First-principles data

Ni-site Ag at the [1-10] symmetric tilt Σ3 (112) grain boundary in CsCl-type NiAl, solute swapped for a Ni atom 2.4 Å from the plane of the boundary, one per 0.80 nm² of boundary area by r²SCAN (remark: not checked against measurements) → segregation energy from a substitutional site in bulk NiAl (negative if bound) 0.04 eV
P_Al at the NiAl(110)/α-quartz SiO2(0001) coincidence interface with O-terminated SiO2, solute in place of Al, 1.6 Å away from the interface plane, areal density one solute per 1.74 nm², 15:8 cell matching, rotation angle 30°, SiO2 in-plane strains of 2.9% and 0.8% by r²SCAN (remark: not checked against measurements; an idealized interface, with no sites tried inside the SiO2; the partner has distorted) → segregation energy from a substitutional site in bulk NiAl (negative if bound) -0.84 eV